First-principles data

AlNaTe$_{2}$ (110) surface (space group I4/mcm)
functional: r²SCAN+rVV10
remark: about 1.7 eV more on a face of like energy
semilocal electron affinity: 2.35 eV
semilocal ionisation energy: 4.09 eV

BeCd$_{3}$Te$_{4}$ (110) surface (space group I$\bar{4}$2m)
functional: r²SCAN+rVV10
semilocal electron affinity: 3.65 eV
semilocal ionisation energy: 5.47 eV

ordered Ga$_{0.5}$Al$_{0.5}$Sb (11$\bar{2}$0) surface (space group R3m)
functional: r²SCAN+rVV10
semilocal electron affinity: 4.16 eV
semilocal ionisation energy: 4.86 eV

Li4CrO5 (space group C2/c), (20-1) surface
functional: r²SCAN+rVV10
remark: about 1.1 eV less on a face of like energy
semilocal electron affinity: 5.03 eV
semilocal ionisation energy: 6.49 eV

CuSbS (201) surface (space group Pnma)
functional: DFT (r2SCAN)
semilocal electron affinity: 4.36 eV
semilocal ionisation energy: 4.46 eV

silicon dioxide (20$\bar{1}$) surface (space group Cm)
functional: r²SCAN+rVV10
remark: from the mean of two faces 0.6 eV apart
semilocal electron affinity: 2.73 eV
semilocal ionisation energy: 9.03 eV
expt.: SiO2 (amorphous): ionisation energy 9.4 eV; SiO2 (phase not stated): electron affinity 0.9 eV

SnCdTl$_{2}$Te$_{4}$ (110) surface (space group I$\bar{4}$2m)
functional: r²SCAN+rVV10
remark: about 1.0 eV more on a face of like energy
semilocal electron affinity: 3.78 eV
semilocal ionisation energy: 4.02 eV

wolframite-type magnesium tungsten oxide (010) surface
functional: DFT (r2SCAN)
semilocal electron affinity: 3.47 eV
semilocal ionisation energy: 7.27 eV

double perovskite tricalcium tellurate (001) surface
functional: r²SCAN+rVV10
remark: from the mean of two faces 1.0 eV apart; about 1.6 eV less on a face of like energy
semilocal electron affinity: 1.18 eV
semilocal ionisation energy: 5.82 eV

tetragonal BeAg2SiS4 (space group I-4, No. 82), (112) slab
functional: r²SCAN+rVV10
remark: from the mean of two faces 0.5 eV apart; a learned potential puts a cut that couldn't be used 0.10 J/m² lower
semilocal electron affinity: 3.62 eV
semilocal ionisation energy: 6.32 eV

ordered CuIn$_{0.5}$Al$_{0.5}$S$_{2}$ (101) surface (space group I$\bar{4}$)
functional: r²SCAN+rVV10
semilocal electron affinity: 4.15 eV
semilocal ionisation energy: 5.48 eV

cadmium diarsenide (110) surface (space group I4$_{1}$22)
functional: r²SCAN+rVV10
remark: about 0.9 eV more on a face of like energy
semilocal electron affinity: 3.86 eV
semilocal ionisation energy: 4.48 eV

BaAl$_{2}$O$_{7}$B$_{2}$ (0001) surface (space group R32)
functional: r²SCAN+rVV10
remark: about 2.4 eV more on a face of like energy
semilocal electron affinity: -0.82 eV
semilocal ionisation energy: 4.31 eV

KSbO3 (space group R-3), (0001) surface
functional: DFT (r2SCAN)
semilocal electron affinity: 0.56 eV
semilocal ionisation energy: 4.21 eV

cubic double perovskite BiYBa$_{2}$O$_{6}$ (100) surface
functional: r²SCAN+rVV10
remark: from the mean of two faces 0.6 eV apart; the crystal distorts in a learned potential
semilocal electron affinity: 2.15 eV
semilocal ionisation energy: 5.02 eV

Bi$_{2}$Ba$_{2}$O$_{2}$Te$_{3}$ (20$\bar{1}$) surface (space group C2/m)
functional: r²SCAN+rVV10
semilocal electron affinity: 3.31 eV
semilocal ionisation energy: 4.79 eV

orthorhombic perovskite terbium orthoferrite (100) surface
functional: r²SCAN+U+rVV10
remark: about 0.7 eV less on a face of like energy; 4f levels left out
semilocal electron affinity: 3.61 eV
semilocal ionisation energy: 6.29 eV

yttrium oxide nitrate (010) surface (space group Pcca)
functional: r²SCAN+rVV10
semilocal electron affinity: 5.00 eV
semilocal ionisation energy: 8.35 eV

kutnahorite (CaMnC$_{2}$O$_{6}$), (10$\bar{1}$4) slab
functional: r²SCAN+rVV10
semilocal electron affinity: 1.69 eV
semilocal ionisation energy: 5.17 eV

silver tantalate (001) surface (space group C2/m)
functional: r²SCAN+rVV10
remark: about 1.4 eV more on a face of like energy
semilocal electron affinity: 3.69 eV
semilocal ionisation energy: 5.84 eV

Cd(NO$_{3}$)(OH)·H$_{2}$O (010) surface (space group Pbca)
functional: r²SCAN+rVV10
semilocal electron affinity: 3.82 eV
semilocal ionisation energy: 7.66 eV

Pb$_{2}$K$_{2}$O$_{3}$ (310) surface (space group I2$_{1}$3)
functional: r²SCAN+rVV10
remark: from the mean of two faces 0.3 eV apart; about 1.1 eV more on a face of like energy
semilocal electron affinity: 1.23 eV
semilocal ionisation energy: 3.11 eV

potassium aluminum tetrafluoride (100) surface (space group P2$_{1}$/m)
functional: r²SCAN+rVV10
remark: about 1.2 eV more on a face of like energy
semilocal electron affinity: -0.94 eV
semilocal ionisation energy: 7.05 eV

Al2Te5 (space group C2/m), (20-1) surface
functional: r²SCAN+rVV10
semilocal electron affinity: 3.85 eV
semilocal ionisation energy: 4.96 eV